Calculated properties

crystal & system & method & remark & result \\
\hline
the reaction CH3C(CH)C(CH)CH3* → CH3C(C)C(CH)CH3* + H* on Ru(10-11) & - & r2SCAN+rVV10//rev-vdW-DF2 & the same calculation in rev-vdW-DF2 missed its lab check & intrinsic activation energy of the surface step, from the adsorbed reactant 0.30 eV \\
the reaction (Cp)* → cyclo[CCHCHCHCH]* + H* on Rh(111) precovered with 4.0 CO per nm² & 1.01 nm² cell & optB88-vdW//rev-vdW-DF2 & the same calculation in rev-vdW-DF2 missed its lab check on clean surfaces' barriers & intrinsic activation energy of the surface step, from the adsorbed reactant 1.29 eV; activation energy of the reverse reaction from the separately adsorbed products 0.39 eV; transition-state destabilisation relative to the clean surface, both energies referenced to the gas (positive = less stable) -0.21 eV \\
MoCl$_{5}$* dissociation to MoCl$_{4}$* + Cl* on CH$_{3}$/Mo(110) with 3.6 CH$_{3}$ species/nm² & 1.12 nm² of surface per periodic cell & optB88-vdW//rev-vdW-DF2 & the same calculation in rev-vdW-DF2 missed its lab check on clean surfaces' barriers; a bond is so stretched that an adsorbate may be little more than its pieces; an adsorbed state may be short-lived; it may split as it lands; the saddle has no imaginary mode on a rigid slab; the layer rearranges into a higher form than its reference, and a lower one may exist & intrinsic activation energy of the surface step, from the adsorbed reactant 0.25 eV \\